mBEEF run on ZrAuZn₄ (P6/mmm, hexagonal) (remark: doubtful: it includes the strain energy of another functional's geometry) finished: formation energy = -0.32 eV/atom
hybrid DFT (HSE06) run on TiSn₂ (I4/mmm, tetragonal) (remark: doubtful: it includes the strain energy of another functional's geometry) finished: formation energy = -0.07 eV/atom
r2SCAN+D3(BJ)-ATM+SOC run on Ta₂Nb₂AsN₃ (Pmm2, orthorhombic) (remark: doubtful: it includes the strain energy of another functional's geometry) finished: formation energy = -0.94 eV/atom
DFT (LDA) run on Ti₄NiCu (P4/mmm, tetragonal) (remark: doubtful: it includes the strain energy of another functional's geometry) finished: formation energy = -0.21 eV/atom
DFT (LDA) run on SrAl₂Te₂Se₂ (Pnc2, orthorhombic) (remark: doubtful: it includes the strain energy of another functional's geometry) finished: formation energy = -1.01 eV/atom
DFT (LDA) run on Sr2CdSe3 (Immm) finished: formation energy = -1.51 eV/atom
DFT (PBEsol) run on AgMnInSe₃ (P1, triclinic) finished: formation energy = -0.33 eV/atom
DFT (r2SCAN) run on Ba4SbTe2Cl (I4/mmm) finished: formation energy = -2.01 eV/atom
DFT (r2SCAN) run on YIn₂S₃ (P3̄m1, trigonal) finished: formation energy = -1.22 eV/atom
DFT (r2SCAN) run on ordered Ga₀.₅Al₀.₅Sb (P2₁/m, monoclinic) finished: formation energy = -0.13 eV/atom
hybrid DFT (HSE06) run on CaLaNi₂As₂ (P3̄m1, trigonal) (remark: doubtful: it includes the strain energy of another functional's geometry) finished: formation energy = -1.07 eV/atom
WC run on Zr3NbN2 (Amm2) (remark: doubtful: it includes the strain energy of another functional's geometry) finished: formation energy = -1.29 eV/atom
DFT (PBEsol) run on Ba2Sc2Ag2Te5Se (Amm2) finished: formation energy = -1.21 eV/atom
DFT (PBEsol) run on In₅P₂As₂Sb (I4̄m2, tetragonal) finished: formation energy = -0.15 eV/atom
PET-OMAD-S (machine-learned potential) run on ordered Ta₀.₆₂₅Nb₀.₃₇₅ (P4/mmm, tetragonal) finished: formation energy = 0.00 eV/atom
RPA@r2SCAN run on TiOs₂Sn (Fm3̄m, cubic) finished: formation energy = -0.31 eV/atom